Calculated properties

clean ruthenium (0001) surface, bis(diethylamino)silane adsorbed on a full inhibitor layer of butanethiol (bound by BuSH → C4H9S* + ½ H2; 5.7 per nm²), 1.57 nm² supercell, gas pressure 10 Pa | transition-state theory on rev-vdW-DF2//r2SCAN+rVV10 (remark: not checked against measurements; with estimated vibrations) | log10 of the equilibrium fractional coverage by the intact molecule, ignoring reactions (250 °C) -10.7
amorphous Al2O3 with 7.2 OH/nm², reaction C8H11O3Si* + H* → C8H12O3Si at a full inhibitor layer of trimethoxy(phenyl)silane (bound by SiPh(OMe)3 + H* → SiC8H11O2* + CH4O; 1.8 per nm²), A = 1.11 nm² per cell | transition-state theory on rev-vdW-DF2//r2SCAN+rVV10 (remark: r2SCAN+rVV10 missed its lab check on layers' densities and losses; one patch of a glass that a learned potential made; the slab has a lower form) | Arrhenius activation energy of the forward reaction (250 °C) 0.47 eV | log10 of the rate constant of the forward reaction in s⁻¹ (250 °C) 8.4 | log10 of the reverse rate constant in s⁻¹ (250 °C) 12.8 | Arrhenius activation energy of desorption of the gaseous product (250 °C) 1.18 eV | log10 of the rate constant of desorption of the gaseous product in s⁻¹ (250 °C) 8.8
dried a-SiO2 with strained, exposed Si sites and 1.4 free OH/nm², reaction [C6H5N]H* + Hf(NMe2)4 → [C6H5N]Hf(NMe2)3* + HNMe2 (Hf(NMe2)4 = tetrakis(dimethylamido)hafnium) at a full inhibitor layer of aniline (bound by aniline → C6H6N* + H*; 1.4 per nm²), 1.45 nm² supercell, gas pressure 10 Pa | transition-state theory on rev-vdW-DF2//r2SCAN+rVV10 (remark: not checked against measurements; a higher saddle may lie on the way; an unconfirmed saddle; one patch of a glass that a learned potential made; the slab has a lower form; with estimated vibrations) | log10 of the net rate per site in s⁻¹, ignoring competing reactions (150 °C) -4.8 | log10 of the net rate per site in s⁻¹, ignoring competing reactions (250 °C) -4.7 | log10 of the net rate per site in s⁻¹, ignoring competing reactions (350 °C) -4.8
Si(100)-(2×1), with one H on each dimer atom, carrying the product of Mo(MeCp)(CO)2(NO) → Mo(MeCp)(CO)(NO)* + CO, reaction MoH(MeCp)(CO)(NO)* + H2 → MoH2(CO)(NO)* + MeCpH, 1.18 nm² supercell, gas pressure 10 Pa | transition-state theory on HSE06-D3(BJ)//r2SCAN+rVV10 (remark: not checked against measurements; other bonds change too) | Arrhenius activation energy of desorption of the gaseous product (250 °C) 1.51 eV | log10 of the rate constant of desorption of the gaseous product in s⁻¹ (250 °C) 3.5
Si0.5Ge0.5(100) with OH on each dimer's Si and H on its Ge, on alternate sides of the row, reaction O-H* + HfCl4 → O-HfCl3* + HCl, 1.22 nm² supercell, gas pressure 10 Pa | transition-state theory on optB88-vdW//r2SCAN+rVV10 (remark: not checked against measurements; one random arrangement of the alloy) | Arrhenius activation energy of desorption of the gaseous product (250 °C) 0.41 eV | log10 of the rate constant of desorption of the gaseous product in s⁻¹ (250 °C) 11.7
clean molybdenum (110) surface, reaction Ru(tmm)(CO)3 → Ru(tmm)(CO)3* (between the inhibitors; Ru(tmm)(CO)3 = tricarbonyl(trimethylenemethane)ruthenium) at a full inhibitor layer of (dimethylamino)trimethylsilane (bound by SiMe3(NMe2) → SiC5H14N* + ½ H2; 2.0 per nm²), 1.54 nm² supercell, gas pressure 10 Pa | transition-state theory on rev-vdW-DF2//r2SCAN+rVV10 (remark: not checked against measurements; from a constrained structure, not a true saddle; its electronic state is in doubt; the inhibitors move aside, over an unknown barrier; the top may be a constrained point on the way into the layer; with estimated vibrations) | log10 of the net rate per site in s⁻¹, ignoring competing reactions (150 °C) -6.2 | log10 of the net rate per site in s⁻¹, ignoring competing reactions (250 °C) -5.5 | log10 of the net rate per site in s⁻¹, ignoring competing reactions (350 °C) -5.0
amorphous HfO2 with 6.7 OH/nm², reaction [C2H5S2]* + HfCl4 → Cl* + [C2H5S2]HfCl3 at a full inhibitor layer of 1,2-ethanedithiol (bound by ethanedithiol + OH* → C2H5S2* + H2O; 3.3 per nm²), 1.19 nm² supercell, gas pressure 10 Pa | transition-state theory on HSE06-D3(BJ)//r2SCAN+rVV10 (remark: not checked against measurements; an unconfirmed saddle; one patch of a glass that a learned potential made; with estimated vibrations) | Arrhenius activation energy of the reaction from the adsorbed state (250 °C) 0.53 eV | log10 of the rate constant of the reaction from the adsorbed state in s⁻¹ (250 °C) 8.0 | log10 of the reverse rate constant in s⁻¹ (250 °C) 6.5 | log10 of the reaction probability per collision (250 °C) -0.2
clean copper (111) surface, reaction C4H11O3Si* → C4H9* + H2O3Si* at a full inhibitor layer of butyltrihydroxysilane (bound by Si(nBu)(OH)3 → SiC4H11O3* + ½ H2; 5.4 per nm²), A = 1.48 nm² per cell | optB88-vdW//r2SCAN+rVV10 (remark: r2SCAN+rVV10 missed its lab check on layers' densities and losses; the reference surface relaxed to a lower form) | activation barrier 2.92 eV